ordered Sr0.5Ca0.5In2O4 in R3m; r2SCAN; single-axis rms displacement u_rms (Sr, 0 K) 0.040 Å; single-axis rms displacement u_rms (Ca, 0 K) 0.046 Å; single-axis rms displacement u_rms (In, 0 K) 0.035 Å; single-axis rms displacement u_rms (O, 0 K) 0.057 Å
Mg2GeSiN4 in Pmn21; r2SCAN; single-axis rms displacement u_rms (Mg, 0 K) 0.048 Å; single-axis rms displacement u_rms (Ge, 0 K) 0.033 Å; single-axis rms displacement u_rms (Si, 0 K) 0.039 Å; single-axis rms displacement u_rms (N, 0 K) 0.049 Å
La6MoO12 in R-3; r2SCAN; single-axis rms displacement u_rms (La, 0 K) 0.033 Å; single-axis rms displacement u_rms (Mo, 0 K) 0.032 Å; single-axis rms displacement u_rms (O, 0 K) 0.060 Å
ordered Hg0.5Cd0.5Te in P-4m2; r2SCAN+rVV10; single-axis rms displacement u_rms (Hg, 0 K) 0.049 Å; single-axis rms displacement u_rms (Cd, 0 K) 0.050 Å; single-axis rms displacement u_rms (Te, 0 K) 0.043 Å
K2CrOF5 in Cmcm; r2SCAN+U; single-axis rms displacement u_rms (K, 0 K) 0.066 Å; single-axis rms displacement u_rms (Cr, 0 K) 0.048 Å; single-axis rms displacement u_rms (O, 0 K) 0.081 Å; single-axis rms displacement u_rms (F, 0 K) 0.074 Å
CsCd4P3 in P4/mmm; r2SCAN+rVV10; single-axis rms displacement u_rms (Cs, 0 K) 0.051 Å; single-axis rms displacement u_rms (Cd, 0 K) 0.046 Å; single-axis rms displacement u_rms (P, 0 K) 0.055 Å
Sr5Al2As6 in Pbam; r2SCAN+rVV10; single-axis rms displacement u_rms (Sr, 0 K) 0.044 Å; single-axis rms displacement u_rms (Al, 0 K) 0.054 Å; single-axis rms displacement u_rms (As, 0 K) 0.043 Å
B-vanadium pentoxide; r2SCAN; single-axis rms displacement u_rms (V, 0 K) 0.037 Å; single-axis rms displacement u_rms (O, 0 K) 0.055 Å
wurtzite cadmium selenide; r2SCAN+rVV10; single-axis rms displacement u_rms (Cd, 0 K) 0.048 Å; single-axis rms displacement u_rms (Se, 0 K) 0.046 Å
YRhSi in Pnma; r2SCAN; single-axis rms displacement u_rms (Y, 0 K) 0.038 Å; single-axis rms displacement u_rms (Rh, 0 K) 0.036 Å; single-axis rms displacement u_rms (Si, 0 K) 0.049 Å
YAsS4 in P-1; r2SCAN+rVV10; single-axis rms displacement u_rms (Y, 0 K) 0.044 Å; single-axis rms displacement u_rms (As, 0 K) 0.043 Å; single-axis rms displacement u_rms (S, 0 K) 0.057 Å
KTlCl4 in I41/a; r2SCAN+rVV10; single-axis rms displacement u_rms (K, 0 K) 0.069 Å; single-axis rms displacement u_rms (Tl, 0 K) 0.045 Å; single-axis rms displacement u_rms (Cl, 0 K) 0.071 Å